[DFT (r2SCAN)] WVO4 (Pbcn), (010) surface, 11.0 Å film (remark: not the ground state): average nearest-neighbor distance ⟨d_NN⟩ = 1.863 Å, film thickness measured between the outermost atomic centers = 10.72 Å, minimum atomic pair distance r_min = 1.777 Å
[hybrid DFT (HSE06)] monoclinic SnNb2O6 (C2/c), (0 0 1) face, film thickness 5.6 Å: average nearest-neighbor distance ⟨d_NN⟩ = 1.886 Å, film thickness measured between the outermost atomic centers = 5.711 Å, minimum atomic pair distance r_min = 1.718 Å
[DFT (PBEsol)] CeCoGe3, (100)-cut slab, roughly 11 Å in thickness, outermost Ce sites occupied by Y: average nearest-neighbor distance ⟨d_NN⟩ = 2.424 Å, vertical height h between the lowest and highest atoms = 8.801 Å, distance from a substituted site to the nearest host atom in the film = 2.880 Å
[DFT (r2SCAN)] Pt4Pd3Sb (I4/mmm), (100) surface, 4.0 Å film: average nearest-neighbor distance ⟨d_NN⟩ = 2.701 Å, film thickness measured between the outermost atomic centers = 2.129 Å, minimum atomic pair distance r_min = 2.669 Å
[DFT (r2SCAN)] tetragonal Sc3Ir2Ni (P4/mmm), (1 0 1) face, film thickness 6.0 Å: average nearest-neighbor distance ⟨d_NN⟩ = 2.545 Å, film thickness measured between the outermost atomic centers = 5.308 Å, minimum atomic pair distance r_min = 2.289 Å
[DFT (r2SCAN)] HfZrMoIr (F-43m), (110) surface, 11.5 Å film: average nearest-neighbor distance ⟨d_NN⟩ = 2.780 Å, film thickness measured between the outermost atomic centers = 9.308 Å, minimum atomic pair distance r_min = 2.701 Å
[r²SCAN+D3(BJ)] monoclinic Sn2S2SeTe (Pm), 2D slab, 2L: average nearest-neighbor distance ⟨d_NN⟩ = 2.672 Å, vertical height h between the lowest and highest atoms = 9.538 Å, mean layer spacing = 6.271 Å
[DFT (r2SCAN)] monoclinic Fe3Pt4Ni2 (C2/m), (1 0 0) face, film thickness 11.8 Å: average nearest-neighbor distance ⟨d_NN⟩ = 2.541 Å, film thickness measured between the outermost atomic centers = 10.41 Å, minimum atomic pair distance r_min = 2.427 Å